As substituting for N in AcZn2PN4 [I-42m] (1 in 16) was studied in PBEsol, where its energy of substitution equals 2.57 eV.

Within HSE06, a (101) surface slab of IrAuSn$_4$ (film thickness ~11 Å, {111}-oriented with respect to the parent cubic axes, Pb in place of the outermost Sn) is found to have a WF of 3.80 eV.

Within PBEsol, a neutral carbon vacancy defect in Cr$_4$AuGaC$_2$ [P$\bar{6}$m2] (simulation box of 32 atoms) is found to have a D(E) averaged from about 0.4 eV below to about 0.4 eV above E$_F$ of 0.852 states/eV per atom.

a (010)-oriented ordered MoSi$_{1.5}$Ge$_{0.5}$ surface [Amm2] (film thickness 9.1 Å) was studied in r2SCAN, where its WF equals 4.16 eV.

Ta substituting for Zr in ZrCrNi4 [F-43m] (1 in 4) was studied in PBEsol (remark: not the ground state), where its lattice parameter a equals 6.674 Å, its average bond length at the dopant site (16 nearest neighbors) equals 2.766 Å and its change in average atomic volume equals -1.264 %.

a (001)-oriented Ni$_5$Si surface [Pmmn] (film thickness 9.8 Å) was studied in r2SCAN, where its mean nearest-neighbor separation equals 2.378 Å, its extent of the slab's atomic coordinates along the surface normal equals 8.370 Å and its closest atom–atom distance equals 2.353 Å.

Within LDA, Mg$_2$ZrAgAuGa$_2$ [P2/m] is found to have a D(E) averaged from about 0.4 eV below to about 0.4 eV above E$_F$ of 0.440 states/eV per atom.

A substitutional germanium impurity at the arsenic site (site 1 of 5) in ordered In$_{0.25}$Al$_{0.75}$As [P$\bar{4}$m2] (3.12% Ge doping) was studied in r2SCAN, where its calculated maximum gap around the Fermi energy equals 1.054 eV and its calculated E$_{LUMO}$ − E$_{HOMO}$ equals 0.000 eV.